{"formula": "Pb3Hg2SSe4", "sg": "R3m", "case": "on the lattice of Cd3Hg2SSe4", "xc": "HISS", "calculated E_g (direct) [eV]": 1.268}
{"formula": "Ag3Pt", "sg": "I4/mmm", "xc": "HSE06", "average volume per atom [Å³ per atom]": 16.9}
{"formula": "BiBr3Cl3HgK", "sg": "P1", "xc": "r2SCAN", "remark": "doubtful: two programs disagree under PBEsol", "hole effective mass m_h* harmonically averaged over directions [m₀]": 2.779}
{"formula": "RuO2", "sg": "P42/mnm", "case": "+1.8% shear strain between [110] and [001]", "xc": "rVV10", "electronic DOS in a window of about ±0.2 eV centered on the Fermi energy [states/eV per atom]": 0.618, "E(ε) − E(0) [meV/atom]": 1.172, "shear stress component [GPa]": 1.929}
{"formula": "ordered Sn0.25Si0.75", "sg": "C2/m", "xc": "LDA", "calculated bandgap [eV]": 0.00}
{"formula": "ScYN2", "sg": "P4mm", "xc": "SCAN", "hole effective mass m_h* harmonically averaged over directions [m₀]": 0.369}
{"formula": "Al2Ti3Zn", "sg": "Cmmm", "xc": "PET-OMAD-S (machine-learned potential)", "average volume per atom [Å³ per atom]": 15.4}
{"formula": "O5SbV", "sg": "P4/nmm", "xc": "HSE06+D3", "average volume per atom [Å³ per atom]": 13.7}
{"formula": "CaLa2SnO6", "sg": "R3", "xc": "PBEsol", "bulk modulus B [GPa]": 106}
{"formula": "CdSe2Te2Zn3", "sg": "P3m1", "xc": "LDA", "average volume per atom [Å³ per atom]": 26.0}
{"formula": "CoNi2Pt5", "sg": "I4/mmm", "xc": "PBEsol", "magnetic moment [Bohr magnetons per atom]": 0.60}
{"formula": "LaV2CoIr", "sg": "Cmcm", "case": "on the lattice of LaTi2CoIr", "xc": "PBEsol", "electronic DOS in a window of about ±0.2 eV centered on the Fermi energy [states/eV per atom]": 0.822}
{"formula": "ZrNiSi", "sg": "P4/nmm", "xc": "PBEsol", "lowest optical-branch frequency at the BZ center (negative for an imaginary mode) [cm^-1]": 144.8, "300 K lattice-scattering resistivity in the basal plane [μΩ·cm]": 21.06, "phonon resistivity ρ_ph parallel to c at room temperature [μΩ·cm]": 37.77, "e-ph coupling constant": 0.192, "mean free path of electrons at room temperature [nm]": 8.179}
{"formula": "B2VW2", "sg": "P4/mbm", "xc": "r²SCAN-L", "average volume per atom [Å³ per atom]": 10.9}
{"formula": "BaNbO6SrZr", "sg": "F-43m", "xc": "HSE06", "electronic DOS in a window of about ±0.2 eV centered on the Fermi energy [states/eV per atom]": 0.191}
{"formula": "CaBi2ZrO6", "sg": "R3", "case": "at 6 GPa", "xc": "revM11", "calculated bandgap [eV]": 9.21}